r2SCAN predicts that gold incorporated on the hafnium sublattice in monoclinic hafnium dioxide (total magnetization (μB): 1 for q = -2, 0 for q = -3) (remark: it has rearranged away from the named sites; the host also self-traps holes; such energies were too low in their lab check) has a vertical photoluminescence energy for hole capture at charge -3 of 0.89 eV and a Franck-Condon photoionization energy for hole release from charge -2 of 4.37 eV.
r2SCAN gives an O atom (bonded to 1 Ga and 2 Zn; 3.68 Å from the defect) at interstitial H (charge -1; as H on metal; nearest metals Ga at 1.7 Å, In at 1.8 Å, Zn at 2.7 Å, In at 3.2 Å and In at 3.3 Å) in amorphous indium gallium zinc oxide with an atomic ratio of In:Ga:Zn = 3:1:1 (remark: not checked against measurements; a learned potential made the glass; usually not the lowest form at this charge; without the cell's charged background, about 0.2 eV higher per unit of positive charge; with the core hole its sign may differ) an initial-state O 1s core-level binding energy shift relative to the O average in the defect-free film of -0.20 eV and an O 1s binding energy shift without final-state effects, relative to the same atom in the absence of the defect of 0.02 eV.
rev-vdW-DF2 predicts that the reaction Ta((CH3)3CN)(N(CH3)2)* → Ta(N(CH3)2)* + (CH3)3CN* on N-terminated ε-TaN(10-11) (remark: this method puts whole depositions too far uphill) has an energy change of the surface reaction, each species adsorbed on its own of 0.23 eV.
PBE0-D3(BJ) predicts that gaseous AsH2(OH) has a R(As-H), central atom-ligand of 1.532 Å, a R(As-O), central atom-ligand of 1.796 Å, a central As atomic charge from intrinsic atomic orbitals of 0.51 e and a Q_Bader of the central As of 1.19 e.